Simulation summary

Formula  Space group  Functional  Volume per atom [Å3/atom]
NiPd3Zn  C2/c, monoclinic  r²SCAN  13.8